Q: What does HISS give for H_i defect in amorphous In-Ga oxide, cation ratio In:Ga = 1:2 (N = 180 atoms, sample 3, EF − E_CBM = 0, with respect to ½H₂) (remark: a learned potential made the glass; not checked against measurements)?
A: The minimum formation energy among the sites for charge +1 is -0.41 eV, the minimum E_form over sites (q = -1, non-hydride structures omitted at q = -1) is 0.32 eV and the formation energy E_f at the most favorable site for OH with two neighboring trapped electrons at charge -1 is 0.09 eV.

Q: What does optB88-vdW//rev-vdW-DF2 give for CO adlayer/MoSi₂(101̄1) (hexagonal phase, Si-terminated) (slab cell with a surface area of 1.07 nm²) (remark: not checked against measurements; the surface itself rearranges)?
A: The adsorption energy per adsorbate averaged over the adlayer, 11.2 per square nanometre, negative if bound is -0.67 eV.

Q: What does transition-state theory on optB88-vdW//r2SCAN+rVV10 give for MoOCl4 adsorbed on a full inhibitor layer of butanal (bound by butanal → C4H7O* + ½ H2; 5.9 per nm²), less one molecule per cell, on bare Mo(110) surface (in-plane cell area 1.54 nm²) (remark: not checked against measurements; it binds more strongly between the inhibitors; the adsorbed precursor is ionized, so this holds only at about one per cell; with estimated vibrations)?
A: The Arrhenius activation energy of molecular desorption at 400 °C is 1.67 eV, the log10 of the rate coefficient for molecular desorption in s⁻¹ at 250 °C is 0.5, the log10 of the rate coefficient for molecular desorption in s⁻¹ at 400 °C is 4.1 and the log10 of the rate coefficient for molecular desorption in s⁻¹ at 550 °C is 6.4.

Q: What does HSE06+rVV10 on r2SCAN+rVV10 geometries give for one Al atom on a free-standing trigonal-prismatic (1H) MoTe₂ monolayer missing one Te atom from its upper face (adsorbed state reached from the upper face, periodic substrate layer of 62 atoms)?
A: The HOMO level, with the atom-side vacuum level as zero is -5.24 eV and the E_LUMO − E_vac (atom side) is -4.50 eV.

Task: estimate the r2SCAN + dilute-defect thermodynamics with r2SCAN vibrations result for Al on Ru's site paired with interstitial Ru in RuAl (Pm-3m) (lowest such form found) (remark: not checked against measurements; uses lower magnetic states in which it wasn't relaxed).
Answer: base-10 logarithm of the equilibrium number of defects per lattice site at 400 °C in the stoichiometric compound -35.9, log10 of the equilibrium defect concentration per lattice site at 400 °C with 0.2 at.% excess Al -33.9 and log10 of the equilibrium defect concentration per lattice site at 400 °C with 0.2 at.% excess Ru -37.9

Q: What does r2SCAN+rVV10 give for a substrate-free ZrO₂ film 8 cation layers thick, cut parallel to the (112) plane of the tetragonal P42/nmc crystal (each surface loses 2 O per 37 Å² cell and gains 2 F per O lost, hkl referred to a 3.6 × 3.6 × 5.2 Å cell) (remark: the same calculation in HSE06 missed its lab check; the k-mesh can miss a band edge)?
A: The IP (bulk VBM, average of both sides) is 9.45 eV.

Task: estimate the rev-vdW-DF2 result for the reaction Co(tmeda)Cl2* → Co(CH3N(CH2)CH2CH2N(CH3)CH3)Cl2* + H* on Co/Si-terminated CoSi(100) (tmeda: tetramethylethylenediamine) (remark: the barrier may be far too high, as the path may not begin at the reactant's lowest pose).
Answer: C-H separation at the saddle point for the dissociating bond 1.66 Å, magnitude of the imaginary vibrational wavenumber at the saddle point, slab kept rigid 726 1/cm, net Bader charge of the adsorbate at the transition state -0.78 e and zero-point energy contribution to the forward activation barrier -0.18 eV

Task: estimate the RPBE//r2SCAN+rVV10 result for an inhibitor layer of 1,3-dimethylimidazol-2-ylidene (bound by IMe → C5H7N2* + ½ H2) on bare Ru(0001) surface (in-plane cell area 1.57 nm²) (remark: r2SCAN+rVV10 missed its lab check on layers' densities and losses).
Answer: differential adsorption reaction energy per molecule, 0 → 0.6 molecules/nm² (negative = exothermic) -1.07 eV, differential adsorption reaction energy per molecule, 0.6 → 1.3 molecules/nm² (negative = exothermic) -0.53 eV, differential adsorption reaction energy per molecule, 1.3 → 1.9 molecules/nm² (negative = exothermic) -0.82 eV, differential adsorption reaction energy per molecule, 1.9 → 2.5 molecules/nm² (negative = exothermic) -0.24 eV, differential adsorption reaction energy per molecule, 2.5 → 3.2 molecules/nm² (negative = exothermic) 0.80 eV and differential adsorption reaction energy per molecule, 3.2 → 3.8 molecules/nm² (negative = exothermic) 2.15 eV

Task: estimate the r2SCAN result for an In atom (bonded to 5 O; 3.62 Å from the defect) at interstitial H (charge -1; as H on metal; nearest metals In at 1.8 Å, In at 2.5 Å, In at 2.9 Å, In at 3.2 Å and Zn at 3.3 Å) in a-InGaZnO (In:Ga:Zn = 2:1:3) (remark: not checked against measurements; a learned potential made the glass; usually not the lowest form at this charge; without the cell's charged background, about 0.2 eV higher per unit of positive charge; with the core hole its sign may differ).
Answer: initial-state In 1s core-level binding energy shift relative to the In average in the defect-free film -0.20 eV and In 1s binding energy shift in the initial-state approximation, relative to the same atom without the defect -0.40 eV

Task: estimate the RPBE + Boltzmann transport with electron-phonon scattering result for PtSbSr (P6̄m2) (remark: the same calculation in r2SCAN missed its lab check; without dispersion, so weakly bound layers or chains may lie too far apart).
Answer: ρph along the a axis at 295 K 22.5 μΩ·cm, c-axis phonon-limited resistivity at 295 K 119 μΩ·cm, electron-phonon resistivity ρe-ph at 295 K (inverse of the orientationally averaged conductivity) 30.8 μΩ·cm and phonon-limited electron mean free path at 295 K, calculated as ρλ divided by the phonon-limited resistivity 4.99 nm

Task: estimate the RPBE//rev-vdW-DF2 result for Ni(CH₃N(CH₃)CH₂CHN(CH₃)CH₃)Cl₂* → NiCl₂* + CH₃N(CH₃)CH₂CHN(CH₃)CH₃* on the Si-terminated NiSi₂(111) surface (remark: this method puts whole depositions too far uphill).
Answer: energy of reaction with all species adsorbed separately -1.53 eV

Q: What does r2SCAN-D4//ωB97X-D3(BJ) give for the gas-phase dissociative electron attachment e⁻ + InMeCl2 → InMeCl⁻ + Cl (remark: not checked against measurements)?
A: The Eth (thermochemical, 0 K) is 1.89 eV.

Q: What does ωB97X-D3(BJ) give for gaseous NH2F⁺ (doublet, cation of: fluoroamine)?
A: The Hirshfeld partial charge on nitrogen is 0.27 e, the charge on each hydrogen atom by Hirshfeld partitioning is 0.27 e, the Hirshfeld partial charge on fluorine is 0.19 e, the Hirshfeld ρs(N) is 0.72, the Hirshfeld spin population on each H atom is 0.03 and the Hirshfeld ρs(F) is 0.23.

Task: estimate the CCSD(T)//PBE0-D3(BJ) result for the gas-phase reaction Nb(NtBu)H3 → Nb(NtBu)H2 + H (remark: not checked against measurements).
Answer: bond dissociation enthalpy (BDE) at 298 K 303.4 kJ mol⁻¹

Q: What does PBEsol (partly with r2SCAN force constants) + T-matrix and Boltzmann transport give for the point defect Mg_Al in aluminium nitride (AlN) (q = -1, defect density 1×10²⁰ cm⁻³, RTA at 300 K, without phonon-carrier scattering) (remark: the same calculation in r2SCAN missed its lab check on dopants that give free carriers; the defect's scattering is probably a little low)?
A: The frequency below which phonons carry 50% of the heat is 4.4 THz and the phonon mean free path at 50% cumulative thermal conductivity is 330 nm.

Q: What does HSE06 on r2SCAN geometries give for heavily In-doped 4H-SiC (P6_3mc) with 2.08% substitution on the C sublattice (1.0×10²¹ cm⁻³) (neutral dopants periodically arranged on hexagonal sites (4 Si neighbors, symmetry 3m), undoped lattice constants from r2SCAN, SOC omitted) (remark: not checked against measurements; another form is close in energy, and other methods may prefer it)?
A: The magnetic moment per dopant atom is 1 μ_B, the In magnetic moment is 0.24 μ_B and the local magnetic moment on the neighbors of In is 0.19 μ_B.

Q: What does HSE06 give for tetragonal Hf₀.₅Zr₀.₅O₂ in P42/nmc with Y at 6.25% of the cation sites, compensating O vacancies at 1.56% and non-compensating O vacancies at 3.12% of the O sites (σ = 0, single SQS configuration, Hf₁₅Zr₁₅Y₂O₆₁) (remark: not checked against measurements)?
A: The pseudocubic lattice parameter, shortest axis is 5.082 Å, the intermediate pseudocubic lattice parameter is 5.084 Å and the longest edge of the pseudocubic cell is 5.167 Å.

Task: estimate the LAK on r2SCAN geometries result for a Zn atom (bonded to 4 O; 3.64 Å from the defect) at an O vacancy holding two H (charge 0; as two H on metals; the missing O was bonded to 3 In and 1 Zn; nearest metals Zn at 1.9 Å, In at 2.2 Å, In at 2.2 Å, In at 2.3 Å and Zn at 3.0 Å) in amorphous InGaZnO₄ (remark: such values missed their lab check; a learned potential made the glass).
Answer: C_Q (e²qQ/h) of ⁶⁷Zn 49.8 MHz

Task: estimate the ωB97X-D3(BJ) result for gaseous InF2(NH2)⁺ (doublet, cation of: amidodifluoroindium).
Answer: Hirshfeld partial charge on indium 1.13 e, charge on each fluorine atom by Hirshfeld partitioning -0.26 e, Hirshfeld charge of the amido ligand 0.40 e, Hirshfeld ρs(In) 0.04, Hirshfeld spin population on each F atom 0.00 and Hirshfeld Nα − Nβ for the amido ligand 0.97

Task: estimate the r2SCAN result for an O atom (bonded to 2 In, 1 Ga and 1 Zn; 2.27 Å from the defect) at interstitial H (charge +1; as a hydroxyl; nearest metals In at 2.3 Å, In at 2.5 Å, In at 2.6 Å, Ga at 2.6 Å and In at 3.2 Å) in a-InGaZnO (In:Ga:Zn = 5:1:3) (remark: not checked against measurements; a learned potential made the glass; without the cell's charged background, about 0.2 eV higher per unit of positive charge; with the core hole its sign may differ).
Answer: initial-state O 1s core-level binding energy shift relative to the O average in the defect-free film 0.15 eV and O 1s binding energy shift in the initial-state approximation, relative to the same atom without the defect 0.13 eV

Task: estimate the LAK on r2SCAN geometries result for an In atom (bonded to 5 O; 2.50 Å from the defect) at interstitial H (charge -1; as a hydroxyl; nearest metals Zn at 2.3 Å, Zn at 2.3 Å, In at 2.5 Å, Zn at 2.6 Å and Zn at 2.6 Å) in amorphous ternary oxide containing indium and zinc in a mole ratio of 1 to 5 (remark: such values missed their lab check, which had only other elements; a learned potential made the glass; it may ionize in a larger cell; metals trap two of the electrons, and in HSE06 such forms are almost never as stable as charge +1; includes a lasting rearrangement of the glass).
Answer: indium-115 quadrupolar coupling C_Q 168 MHz

Task: estimate the ωB97M-V//r2SCAN+rVV10 result for the reaction Ga* + 3 F* + 3 Al(CH3)3(g) → Ga vacancy + Ga(CH3)3(g) + 3 AlF(CH3)2(g) at a top Ga atom (originally bonded to 6 F) on sixfold-coordinated site on GaF₃(011̄2) (2.01 nm² slab cell) (remark: r2SCAN+rVV10 missed its lab check on which materials etch).
Answer: overall reaction energy per removed atom 0.85 eV

Q: What does r2SCAN give for the asymmetric 52.2° grain boundary (3 -4 0)/(2 -11 10) (Σ75) in fcc Au (remark: not checked against measurements; sensitive to the k-points; may depend on the cell's size)?
A: The grain boundary energy is 0.38 J/m^2.

Q: What does harmonic transition-state theory on RPBE//rev-vdW-DF2 give for the CH₂CH* + O* → CH₂C* + OH* step on the (111) surface of Cu?
A: The log10 of the forward rate constant in s⁻¹ at 200 °C, per site at unit coverages is 4.6, the log10 of the forward rate constant in s⁻¹ at 300 °C, per site at unit coverages is 6.1, the log10 of the forward rate constant in s⁻¹ at 400 °C, per site at unit coverages is 7.2 and the 300 °C reverse rate constant per site at unit coverages, log10(k/s⁻¹) is 3.1.

Q: What does PBEsol give for wurtzite GaN with Zn on 25% of the cation sites and Ti on 25% of the cation sites (stress-free, one quasi-random Ga24Zn12Ti12N48 cell) (remark: not checked against measurements)?
A: The longitudinal acoustic velocity along c (open circuit) is 7.20 km/s.

Task: estimate the transition-state theory on CCSD(T)//PBE0-D3(BJ) result for the gas-phase reaction GaMe2(NHiPr) → GaMe2(NH2) + propene (remark: not checked against measurements).
Answer: log10 of the high-pressure-limit unimolecular rate constant k∞ in s⁻¹ at 200 °C -19.9, log10 of the high-pressure-limit unimolecular rate constant k∞ in s⁻¹ at 300 °C -14.1 and log10 of the high-pressure-limit unimolecular rate constant k∞ in s⁻¹ at 400 °C -10.0

Task: estimate the PBE0-D3(BJ) on r2SCAN+rVV10 geometries result for the reaction Si-O + H2O → Si-OH + H-O of one molecule with one Si-O bond in amorphous HfSiO4 (at one 1.62 Å bond picked as typical, with the attacked Si bonded to 4 O, and the leaving O to 2 Si at an angle of 140° to the bond) (remark: barely checked against measurements; a learned potential made the glass; other bonds change too; probably about 0.2 eV too low, to judge by coupled cluster on molecules; the search is unsure in glasses with a metal; the highest of 2 saddles; includes the molecule's move from another atom, where it may react more easily).
Answer: activation energy relative to the molecule's lowest-energy state next to the bond 2.69 eV

Q: What does transition-state theory with Eckart tunneling on PBE0-D3(BJ)//ωB97X-D3(BJ) give for the gas-phase reaction SiCl3(CH2CH2CH3) + Si(O)(OSiH3)3 → SiCl3(CH2CH2CH2) + Si(OH)(OSiH3)3 (second reactant: a molecular model of a non-bridging oxygen, which is an Si-O radical; surface modeled: silica) (remark: not checked against measurements; overstated, as the saddle lies below the reactants)?
A: The common logarithm of the high-pressure limiting rate coefficient in cm³ molecule⁻¹ s⁻¹ at 100 °C is -13.7, the common logarithm of the high-pressure limiting rate coefficient in cm³ molecule⁻¹ s⁻¹ at 200 °C is -14.5, the common logarithm of the high-pressure limiting rate coefficient in cm³ molecule⁻¹ s⁻¹ at 300 °C is -15.0 and the common logarithm of the high-pressure limiting rate coefficient in cm³ molecule⁻¹ s⁻¹ at 400 °C is -15.4.

Q: What does HSE06 give for the point defect Co_Ga in gallium mononitride (GaN) (ground-state structure at each charge state q) (remark: not checked against measurements)?
A: The hydrostatic strain-induced shift in formation energy for charge state q = 0 at ΔV/V = -1.5% is -1 meV, the hydrostatic strain-induced shift in formation energy for charge state q = 0 at ΔV/V = +1.5% is 1 meV, the strain-induced shift in formation energy under -2% in-plane biaxial strain on (001), charge state q = 0 is -8 meV, the strain-induced shift in formation energy under +2% in-plane biaxial strain on (001), charge state q = 0 is -12 meV, the change in defect formation energy at -1% strain under uniaxial stress along [100] for charge state 0, most favorable orientation is -9 meV and the change in defect formation energy at +1% strain under uniaxial stress along [100] for charge state 0, most favorable orientation is -6 meV.

Task: estimate the ωB97M-V//PBE0-D3(BJ) result for the gas-phase reaction Ge(OSiMe3)4 → Ge(OSiMe3)3 + OSiMe3 (remark: not checked against measurements).
Answer: bond dissociation enthalpy (BDE) at 298 K 466.6 kJ mol⁻¹, Gibbs free energy change of the reaction at 298 K and 1 bar 406 kJ mol⁻¹, Gibbs free energy change of the reaction at 500 K and 1 bar 362 kJ mol⁻¹ and Gibbs free energy change of the reaction at 700 K and 1 bar 318 kJ mol⁻¹

Q: What does ωB97M-V//ωB97X-D3(BJ) give for the gas-phase dissociation HfEtCl → HfEt + Cl (remark: not checked against measurements; the spin-orbit correction may lower a closed shell slightly too much)?
A: The bond dissociation energy (BDE) at 0 K is 5.27 eV.

Task: estimate the r2SCAN result for Mn substituting for Al at the (110) antiphase boundary in nickel monoaluminide (NiAl) (Pm3̄m) (shift vector 1/2[11̄1], laterally offset from the ideal fault structure).
Answer: μ(Mn) at the nearest site to the fault plane 3.62 μ_B and local magnetic moment on Mn in the bulk-like region away from the fault 3.66 μ_B